* AgAlBaMg2 [No. 107]: SOGGA energy of formation -0.12 eV/atom
* Au2CaP [No. 8]: DFT (LDA) energy of formation -0.57 eV/atom
* Au2CuTa [No. 99]: DFT-r2SCAN energy of formation -0.01 eV/atom
* ordered Cd0.5Zn0.5S0.75Te0.25 [No. 160]: DFT (LDA) energy of formation -0.60 eV/atom
* ordered Ga0.25Al0.75As0.5P0.5 [No. 156]: LAK (remark: doubtful: it includes the strain energy of another functional's geometry) energy of formation -0.62 eV/atom
* W3Zn2CdMg6 [Fmmm]: r2SCAN+SOC (remark: doubtful: it includes the strain energy of another functional's geometry) energy of formation 0.58 eV/atom
* TiRhNiAl [F-43m]: MACE-MPA-0 (machine-learned potential) energy of formation -0.78 eV/atom
* BeS3Zn2 [No. 44]: TM (remark: doubtful: the cell isn't fully relaxed) energy of formation -0.87 eV/atom
* Ga4As3Sb [P-4m2]: DFT-r2SCAN energy of formation -0.37 eV/atom
* IrSiGe [Pmn21]: DFT-r2SCAN energy of formation -0.33 eV/atom
* ordered Hg0.2Mg0.8S [No. 119]: rev-vdW-DF2 energy of formation -1.22 eV/atom
* MoSe4V [No. 187]: r2SCAN+rVV10 energy of formation -0.80 eV/atom
* Mg2Zn3S4Se [R3m]: r2SCAN+SOC energy of formation -1.22 eV/atom
* PbGa2S2Se2 [Cccm]: SevenNet-l3i5 (machine-learned potential) energy of formation -0.62 eV/atom
* Hf3Se2 [No. 139]: LAK (remark: doubtful: it includes the strain energy of another functional's geometry) energy of formation -0.95 eV/atom
* AuGaS2 [P42/m]: MACE-MPA-0 (machine-learned potential) energy of formation -0.44 eV/atom
* AlSrZn3 [No. 107]: PET-OMat-S (machine-learned potential) energy of formation -0.22 eV/atom
* Al6AsP2Sb3 [No. 156]: PET-OMAD-S (machine-learned potential) energy of formation -0.26 eV/atom
* Zr3C2N [I4/mmm]: DFT-PBEsol energy of formation -1.30 eV/atom
* RhAg5 [P4/mmm]: r2SCAN+rVV10 energy of formation 0.11 eV/atom
* ordered In0.2Ga0.8P0.2As0.8 [No. 160]: PET-OMat-S (machine-learned potential) energy of formation -0.30 eV/atom
* CaAs2S4 [R-3m]: BEEF-vdW energy of formation -0.65 eV/atom
* ordered Rb0.5Na0.5Br [No. 166]: PET-OMat-S (machine-learned potential) energy of formation -1.75 eV/atom
* MoNb2Ni [No. 123]: DFT-HSE06 (remark: doubtful: it includes the strain energy of another functional's geometry) energy of formation -0.07 eV/atom